{"compound": "WSbI", "space_group": "P-6m2, no. 187", "system": "on the lattice of WBiI", "method": "r2SCAN+rVV10", "average DOS within approximately ±0.2 eV of the Fermi level [states/eV per atom]": 0.922}
{"compound": "KNiVO₄ (potassium nickel vanadium oxide)", "space_group": "R-3, no. 148", "method": "PBE+U", "volume [Å³ per atom]": 15.5}
{"compound": "rhombohedral FeBiO₃", "system": "+2% biaxial strain in the (0001) plane", "method": "DFT-PBE", "lattice strain perpendicular to the (0001) planes [%]": -1.261}
{"compound": "intermetallic TiW", "space_group": "Cmmm, no. 65", "method": "DFT (r2SCAN)", "lowest zone-center optical phonon frequency (negative if imaginary) [1/cm]": 148.1}
{"compound": "VLiPO₅", "space_group": "Aem2, no. 39", "method": "DFT (r2SCAN)", "net magnetization [μB/atom]": 0.12}
{"compound": "Cr₂F₃Cl₃", "system": "freestanding sheet, +0.8% uniaxial strain in its plane, at right angles to a shortest lattice vector", "method": "DFT-PBEsol", "net magnetization [μB/atom]": 0.75}
{"compound": "wurtzite ZnS", "system": "+3.6% shear strain between [11-20] and [1-100]", "experiment": "unstrained ZnS (2H, P63mc): band gap 3.91 eV (2 K, gap at Gamma)", "method": "DFT-PBE", "theoretical band-gap energy [eV]": 2.00}
{"compound": "Li4MoCo3P4", "space_group": "Amm2", "method": "MACE-MPA-0 (machine-learned potential)", "ΔH_f [eV atom⁻¹]": -0.64}
{"compound": "ScAgO₃ (scandium silver oxide)", "space_group": "P6₃cm, no. 185", "system": "at 2 GPa", "method": "DFT-PBE", "unit-cell edge length a [Å]": 6.164, "c [Å]": 11.34, "mass per unit volume [g/cc]": 5.362, "mean nearest-neighbour distance [Å]": 2.055, "shortest Sc–neighbor distance in the first coordination shell [Å]": 2.089, "maximum distance from Sc to its first-shell neighbors [Å]": 2.386}
{"compound": "AgO (silver oxide)", "space_group": "P4₂/mmc, no. 131", "system": "+1.6% biaxial strain in the (001) plane", "method": "DFT-PBE", "lowest zone-center optical phonon frequency (negative if imaginary) [1/cm]": 113.5}
{"compound": "NiPdGeSi", "space_group": "P4mm, no. 99", "method": "DFT-PBEsol", "remark": "without LO-TO splitting", "ω_max(Γ) [1/cm]": 294}
{"compound": "murashkoite (FeP)", "system": "-1.5% biaxial strain in the (001) plane, other dimensions held", "experiment": "unstrained FeP (Pnma): ordered moment 0.46 μB (for Fe, 4.2 K, Fe I site)", "method": "DFT-PBE", "maximum spin magnetic moment on a single atom [Bohr magnetons]": 0.614, "mean in-plane stress σ_∥ (positive = tensile) [GPa]": -7.633}